rev-vdW-DF2//r2SCAN+rVV10 predicts that tetrakis(ethylmethylamido)hafnium adsorbed on a full inhibitor layer of aniline (bound by aniline → C6H6N* + ½ H2; 2.0 per nm²) on bare tungsten(110) (1.48 nm² periodic slab model) (remark: not checked against measurements) has an E_ads of the molecule (negative = bound) of -0.98 eV.
DFT (r2SCAN) gives Y:HfO2 in the antipolar Pbca phase, 18.8 cation% Y, with compensating V_O on 4.69% of O sites (fully relaxed, single Hf26Y6O61 SQS) (remark: not checked against measurements; a more distorted form of the stress-free antipolar phase is lower) a calculated VBM–CBM gap (counting any defect levels) of 4.53 eV.
transition-state theory on HSE06-D3(BJ)//r2SCAN+rVV10 gives the reaction Ge2H6(g) → GeH3* + GeH3* (dissociative adsorption; the two halves go to facing atoms of two dimer rows) at whichever two nearby dimer atoms give the lowest path (bare Si and bare Si) on clean Si(001)-2×1, strained by +3.0% in its plane (2.51 nm² cell) (remark: r2SCAN+rVV10 missed its lab check on barriers; the path was followed in a higher electronic state) a log10 of the number of barrier crossings per second per free site from the gas at 1 Torr, 400 °C of 3.5, a log10 of the number of barrier crossings per second per free site from the gas at 1 Torr, 600 °C of 3.2, a log10 of the number of barrier crossings per second per free site from the gas at 1 Torr, 800 °C of 3.0, a log10 of the number of barrier crossings per second per free site from the gas at 1 Torr, 1000 °C of 2.9, a log10 of the rate coefficient in s⁻¹ for crossing the barrier out of the adsorbed state at 400 °C of 8.2 and a log10 of the rate coefficient in s⁻¹ for crossing the barrier out of the adsorbed state at 600 °C of 9.2.
DFT (r2SCAN) predicts that an O atom (bonded to 4 Zn; 2.35 Å from the defect) at an O vacancy (charge +2; the missing O was bonded to 4 Zn; nearest metals Zn at 2.0 Å, Zn at 2.4 Å, Zn at 2.4 Å, Zn at 2.5 Å and Zn at 3.2 Å) in amorphous In-Zn oxide (In:Zn = 1:5) (remark: not checked against measurements; a learned potential made the glass; includes a lasting rearrangement of the glass; without the cell's charged background, about 0.2 eV higher per unit of positive charge; with the core hole its sign may differ) has a ΔEB(O 1s, initial state) with respect to the pristine-film O average of 0.15 eV and an O 1s binding energy shift without final-state effects, relative to the same atom in the absence of the defect of 0.69 eV.
hybrid DFT (HSE06) predicts that monoclinic (P21/c) HfO2 with Tm on 12.5% of the cation sites and compensating vacancies on 3.12% of the O sites (stress-free, one quasi-random Hf28Tm4O62 cell) (remark: not checked against measurements; 4f levels left out) has a calculated VBM–CBM gap (counting any defect levels) of 5.27 eV.
DFT-PBEsol predicts that wurtzite AlN with La on 8.33% of the cation sites ((0001) film at 0% biaxial strain, one quasi-random Al44La4N48 cell) (remark: not checked against measurements) has an a of 3.187 Å and a cell length c of 5.077 Å.
HSE06 on r2SCAN geometries gives a Ga atom (bonded to 4 O; to 5 O without the defect; 3.24 Å from the defect) at interstitial H (charge -1; as H on metal; nearest metals Ga at 1.6 Å, Ga at 2.1 Å, Ga at 2.9 Å, Zn at 3.1 Å and Zn at 3.2 Å) in amorphous Ga-Zn-O with Ga:Zn = 2:1 (remark: such values missed their lab check; a learned potential made the glass; usually not the lowest form at this charge; includes a lasting rearrangement of the glass) a ⁷¹Ga QCC (C_Q) of -25.8 MHz.
r2SCAN+rVV10 gives Pca2₁ HfO2 with 6.25% La on cation sites and 3.12% F on anion sites (fully relaxed, single Hf30La2O62F2 SQS) a mass per unit volume of 10.176 g/cm³ and an effective frequency of the polar lattice vibrations of 297 cm-1.
DFT (LDA) predicts that Ti-doped polar orthorhombic Hf0.5Zr0.5O2 (Pca2₁) with Ti on 6.25% of cation sites (biaxially strained (0%) (111) film, single Hf15Zr15Ti2O64 SQS, coherent polarization reversal through the tetragonal structure) (remark: the same calculation in r2SCAN+rVV10 missed its lab check; real films switch at far lower fields) has a forward intrinsic coercive field (maximum-slope estimate from the switching path) of 14.0 MV/cm and an intrinsic Ec from the steepest slope of the path (backward) of 13.9 MV/cm.
r2SCAN+rVV10 gives the reaction Si-O + H2O → Si-OH + H-O of one molecule with one Si-O bond in amorphous SiOCN network in which 11% of the atoms are hydrogen (simulation cell Si40O40N18C10H14) (at one Si–O–Si linkage of 134°, 1.65 Å breaking bond selected for a low-energy saddle point, target Si bonded to 2 O and 2 N, leaving O to 2 Si) (remark: this method missed its lab check on reaction energies; the glass is a bond-switching model) a ΔGr (T = 25 °C, pi = 1 bar for every gas) of -0.38 eV, a ΔGr (T = 400 °C, pi = 1 bar for every gas) of 0.23 eV and a ΔGr (T = 900 °C, pi = 1 bar for every gas) of 0.99 eV.
r2SCAN on HSE06 geometries gives the tin–zinc complex (Sn(In)–Zn(Ga)) in InGaZnO4 (#10) (Ga and Zn ordered in rows, charge +1, spin 1/2, on the In site with 6 O at a mean 2.19 Å, about Cs symmetry, nucleus: Zn with 5 O at 1.96 to 2.19 Å, 2.07 Å from the atom with the most spin, mean of 2 alike) a CQ(⁶⁷Zn) of 15.5 MHz and an atomic spin population (Voronoi partitioning) of 0.009 electrons.
harmonic transition-state theory on rev-vdW-DF2 predicts that the reaction Ru(dmpd)* → Ru* + dmpd* on Ru(10-15) (dmpd: 2,4-dimethylpentadienyl) (remark: this method missed its lab check on barriers; an earlier saddle may be higher) has a base-10 logarithm of the forward reaction rate constant in s⁻¹ at 200 °C of 9.8, a base-10 logarithm of the forward reaction rate constant in s⁻¹ at 300 °C of 10.3, a base-10 logarithm of the forward reaction rate constant in s⁻¹ at 400 °C of 10.6 and a log10 of the reverse reaction rate per site in s⁻¹ at unit coverages and 300 °C of 7.9.